Simulation summary

r²SCAN predicts that Ba2Cu2Cm2Ti2O11 [#123] has a nearest-neighbour Ti–O distance of 1.84 Å, a nearest-neighbour Cu–O distance of 1.96 Å, a nearest-neighbour distance d(Cm–O) of 2.47 Å and a nearest-neighbour Ba–O distance of 2.78 Å.
r²SCAN+rVV10 shifted to the HSE06 gap predicts that FrTlBr2 [R-3m] has a zero-frequency electronic refractive index of 1.88, an electronic dielectric constant of 3.53, a n(589 nm) of 1.93, a long-wavelength refractive-index anisotropy of 0.023, a birefringence at 589 nm of 0.026 and a Vd of 22.
r²SCAN gives Nb9 O25 P1 [#5] a m*h,b of 2.3 m_e, a mh* normal to the bc plane of 4.8 m_e and a hole effective mass along the c axis of 5.0 m_e.
r²SCAN+U gives Ni1 O6 Rh1 Ru1 [#163] an E_f of -1.00 eV per atom.
r²SCAN+rVV10 gives the 121Sb Mössbauer spectrum of SbOF [Pbca] an average isomer shift relative to InSb of -5.09 mm/s.
r²SCAN predicts that YTiO3F [C2/m] has a volume per atom of 13.6 Å³ per atom.
r²SCAN predicts that Ce1 S5 Sr2 Zn1 [#36] has an E_f of -1.97 eV per atom.
r²SCAN predicts that Al1 Co1 Cr1 Ru1 [#216] has a nearest-neighbour Co–Al distance of 2.53 Å, a nearest-neighbour Cr–Co distance of 2.53 Å and a nearest-neighbour Cr–Ru distance of 2.53 Å.
r²SCAN+rVV10 predicts that F5 Tl1 [#8] has an electron m* (∥ b) of 0.60 m_e, a me* along a of 0.80 m_e and an electron effective mass perpendicular to the ab plane of 8.2 m_e.
r²SCAN predicts that ordered LaPd3As0.5P0.5 [#59] has a nearest-neighbour Pd–P distance of 2.34 Å, a nearest-neighbour Pd–As distance of 2.47 Å and a nearest-neighbour La–Pd distance of 3.00 Å.
r²SCAN+rVV10 gives Br6 Pa1 Pu1 [#12] a nearest-neighbour Pa–Br distance of 2.84 Å and a nearest-neighbour Pu–Br distance of 2.93 Å.
r²SCAN+rVV10 gives Bi1 Rh1 Th1 [#216] an energy above the ground-state hull of 0.0 meV per atom, an E_coh of 5.87 eV per atom, a ρ_calc of 11.68 g/cc and a heat of formation with spin-orbit effects included of -0.936 eV per atom.
r²SCAN+U+rVV10 gives Cu1 N4 O10 [#11] a 3d-projected electron count per Cu site in the occupied bands of 9.2, an occupied Cu 3d band center relative to the valence band maximum of -3.27 eV, a 2p-projected electron count per N site in the occupied bands of 1.9, an occupied N 2p band center relative to the valence band maximum of -8.00 eV, a 2p-projected electron count per O site in the occupied bands of 4.3 and an occupied O 2p band center relative to the valence band maximum of -3.72 eV.
r²SCAN gives Ga2 Ni6 Tb3 [#229] a number of electrons outside the atoms per formula unit of 0.05.
r²SCAN predicts that Ni1 Pt5 Zn2 [#55] has an E_f of -0.35 eV per atom.
r²SCAN+rVV10 predicts that Zn4MnSe5 [I-4] has a nearest-neighbour Zn–Se distance of 2.44 Å and a nearest-neighbour Mn–Se distance of 2.52 Å.
r²SCAN gives H1 O5 S1 Tb1 [#14] a nearest-neighbour H–O distance of 0.97 Å, a nearest-neighbour S–O distance of 1.46 Å and a nearest-neighbour Tb–O distance of 2.26 Å.
r²SCAN gives As1 Sc3 [#63] a net magnetization of 0.00 μ_B/atom.
r²SCAN gives C1 Cr3 Ga1 [#221] an electric field gradient (EFG) Vzz at chromium nuclei of -7.25 ×10²¹ V/m², a η of the EFG at Cr of 0.00, an absolute value of the nuclear quadrupole coupling constant of chromium of 26.3 MHz, a highest pure quadrupole resonance frequency of chromium of 13.1 MHz, an electric field gradient (EFG) Vzz at gallium nuclei of 0.00 ×10²¹ V/m² and an electric field gradient (EFG) Vzz at carbon nuclei of 0.00 ×10²¹ V/m².
r²SCAN predicts that As2 Ca1 Rh4 [#136] has an electric field gradient (EFG) Vzz at arsenic nuclei of 3.80 ×10²¹ V/m², a η of the EFG at As of 0.52, an absolute value of the nuclear quadrupole coupling constant of arsenic of 28.6 MHz and a highest pure quadrupole resonance frequency of arsenic of 14.9 MHz.
r²SCAN predicts that NbNi15Sb4 [P4/mmm] has a Fermi-level density of states of 0.71 per eV per atom.
r²SCAN+rVV10 gives K1 Se4 Te1 Tl1 [#8] an electric field gradient (EFG) Vzz at potassium nuclei of -0.85 ×10²¹ V/m², a η of the EFG at K of 0.46, an absolute value of the nuclear quadrupole coupling constant of potassium of 1.24 MHz, a highest pure quadrupole resonance frequency of potassium of 0.640 MHz, an electric field gradient (EFG) Vzz at thallium nuclei of -6.96 ×10²¹ V/m² and a η of the EFG at Tl of 0.24.
r²SCAN predicts that Co1 Pt5 Sb1 [#123] has a size of the spin moment per cobalt atom with spin-orbit interaction included of 2.36 Bohr magnetons.
r²SCAN + spin-orbit coupling predicts that Ca1 Fe1 P1 [#129] has a spin magnetization of 0.65 T.
r²SCAN gives Au4 In1 Mg5 [#123] a L* of 95, an a* of 1, a colour coordinate b* of 2 and a chroma C* of 2.
r²SCAN+U gives Br8 Li5 Mo1 [#65] a net magnetization of 0.00 μ_B/atom.
r²SCAN+rVV10 gives Hg1 K1 Pu1 Se3 [#63] a size of the spin moment per plutonium atom with spin-orbit interaction included of 4.69 Bohr magnetons and a net spin moment with SOC of 4.86 μB per formula unit.
r²SCAN predicts that Mo3 O12 Rb2 Th1 [#15] has an elastic constant C44 of 22.6 GPa, an elastic constant C55 of 16.4 GPa, an elastic constant C66 of 20.2 GPa, an elastic constant C15 of -7.9 GPa, an elastic constant C25 of -1.1 GPa and an elastic constant C35 of 2.0 GPa.
r²SCAN gives Ca3 Ni1 P4 [#71] (remark: metallic, and in good metals electrons carry most of the heat) a Pugh's ratio B/G of 1.83, a speed of longitudinal sound waves of 6.33 km/s, a shear wave velocity of 3.56 km/s, an average sound velocity of 3.96 km/s, a Debye temperature TD of 429 K and a κ_min of 0.99 W/m·K.
r²SCAN+rVV10 shifted to the HSE06 gap predicts that Rb2ErInI6 [R-3] has a no(589 nm) of 2.14 and an index of refraction for c-polarized light (589 nm) of 2.08.
HSE06 predicts that Cl8 K1 Sn2 V1 [#2] has a theoretical direct gap Eg^dir of 2.53 eV and a theoretical fundamental gap including spin–orbit effects of 2.42 eV.
r²SCAN gives MnSn3S6 [P21/m] a highest spin moment in any atom-centred sphere of 4.20 Bohr magnetons.